Computed values

formula, symmetry, system, method, remark, result
monoclinic Rb2SbB3O8, P21/c, "rubidium monovacancy, site 4e at 0.25 0.1 0.02, in the growth that favours it most", r2SCAN with HSE06 band edges, further charges may be stable, formation energy in the 0 charge state with the Fermi level at the valence band maximum 1.56 eV; formation energy in the -1 charge state with the Fermi level at the valence band maximum 3.27 eV
orthorhombic Sr2ZnP2, Cmc21, "oxygen replacing phosphorus, site 4a at 0 0.44 0.8, in the growth that favours it most", r2SCAN+rVV10 with HSE06 band edges, -, formation energy in the +1 charge state with the Fermi level at the valence band maximum 0.62 eV; formation energy in the -1 charge state with the Fermi level at the valence band maximum 3.30 eV
orthorhombic Sr2ZnO3, Pnma, "strontium monovacancy, site 4c at 0.22 0.25 0.95, in the growth that favours it most", r2SCAN with HSE06 band edges, -, formation energy in the +2 charge state with the Fermi level at the valence band maximum 3.32 eV; formation energy in the +1 charge state with the Fermi level at the valence band maximum 3.63 eV; formation energy in the -1 charge state with the Fermi level at the valence band maximum 4.36 eV; formation energy in the -2 charge state with the Fermi level at the valence band maximum 5.59 eV
orthorhombic calcium selenogallate, Fddd, "vanadium replacing gallium, site 32h at 0.08 0.3 0.25, in the growth that favours it most", r2SCAN with HSE06 band edges, -, formation energy in the -4 charge state with the Fermi level at the valence band maximum 12.14 eV
orthorhombic ordered Mg0.75Zn0.25O, Pmmm, "native zinc interstitial, in the growth that favours it most", r2SCAN with HSE06 band edges, further charges may be stable, formation energy in the +2 charge state with the Fermi level at the valence band maximum -0.10 eV; formation energy in the +1 charge state with the Fermi level at the valence band maximum 3.90 eV; formation energy in the 0 charge state with the Fermi level at the valence band maximum 8.20 eV
zinc-blende GeSi, F-43m, "Ce on Si's site, in the growth that favours it most", r2SCAN with HSE06 band edges, -, formation energy in the +2 charge state with the Fermi level at the valence band maximum 3.75 eV; formation energy in the +1 charge state with the Fermi level at the valence band maximum 3.27 eV; formation energy in the 0 charge state with the Fermi level at the valence band maximum 3.88 eV; formation energy in the -1 charge state with the Fermi level at the valence band maximum 4.54 eV; formation energy in the -2 charge state with the Fermi level at the valence band maximum 5.92 eV; formation energy in the -3 charge state with the Fermi level at the valence band maximum 7.60 eV
tetragonal Cu2MgO4, I41/a, "native oxygen interstitial, in equilibrium with the phases into which the crystal would decompose", r2SCAN with HSE06 band edges, -, formation energy in the +2 charge state with the Fermi level at the valence band maximum 0.49 eV; formation energy in the +1 charge state with the Fermi level at the valence band maximum 1.16 eV; formation energy in the 0 charge state with the Fermi level at the valence band maximum 2.13 eV
LiNb6Cl19, Pmma, "Br on Cl's site, site 2f at 0.25 0.5 0.58, in the growth that favours it most", r2SCAN+rVV10 with HSE06 band edges, -, formation energy in the 0 charge state with the Fermi level at the valence band maximum 0.11 eV
monoclinic In2Se2S, C2/m, "sulfur antisite on the selenium site, site 4i at 0.1 0 0.81, in the growth that favours it most", r2SCAN+rVV10 with HSE06 band edges, "The perfect crystal gains by a distortion that a defect or a carrier set off in another calculation, so it is probably unstable at 0 K, and these numbers are for the undistorted form", formation energy in the +2 charge state with the Fermi level at the valence band maximum 0.69 eV; formation energy in the +1 charge state with the Fermi level at the valence band maximum 0.04 eV; formation energy in the 0 charge state with the Fermi level at the valence band maximum 0.07 eV
tetragonal AgIn5Se8, P-42m, "indium antisite on the selenium site, site 4n at 0.28 0.28 0.88, in the growth that favours it most", r2SCAN+rVV10 with HSE06 band edges, -, formation energy in the +1 charge state with the Fermi level at the valence band maximum 0.54 eV; formation energy in the 0 charge state with the Fermi level at the valence band maximum 1.69 eV; formation energy in the -1 charge state with the Fermi level at the valence band maximum 2.94 eV
NaErO2, C2/c, "Mg on Na's site, site 4e at 0 0.82 0.25, in the growth that favours it most", r2SCAN with HSE06 band edges, further charges may be stable, formation energy in the +1 charge state with the Fermi level at the valence band maximum -3.21 eV; formation energy in the 0 charge state with the Fermi level at the valence band maximum 2.14 eV; formation energy in the -1 charge state with the Fermi level at the valence band maximum 8.85 eV
orthorhombic TlLaGeSe4, Pbca, "zirconium replacing lanthanum, in the growth that favours it most", r2SCAN+rVV10 with HSE06 band edges, -, formation energy in the +1 charge state with the Fermi level at the valence band maximum -0.11 eV; formation energy in the 0 charge state with the Fermi level at the valence band maximum 1.33 eV; formation energy in the -1 charge state with the Fermi level at the valence band maximum 2.88 eV